DFT results

When Hf5AlPb2 (space group I4/mcm) is calculated with r²SCAN, the K_0 is 117 GPa.
We ran r2SCAN+rVV10 on Er2CoSn6 (space group Cmmm) and found that its K_0 is 75 GPa.
When Y12Ni6Sn (space group Im-3) is calculated with r²SCAN, the K_0 is 61 GPa.
When TiTaSbO6 (space group P-1) is calculated with r2SCAN+U, the K_0 is 121 GPa.
When Pt3Bi2Se2 (space group I213) is calculated with r²SCAN, the K_0 is 78 GPa.
When Mo is calculated with DFT-LDA, the K_0 is 294 GPa. Experimentally, Mo (Im-3m) has a bulk modulus of 261.2 GPa (bcc, polycrystal, 293 K).
When olivine-type Mg2SiS4 is calculated with r²SCAN, the K_0 is 60 GPa.
We ran r²SCAN on Ir3Sn4 (space group Pnma) and found that its K_0 is 141 GPa.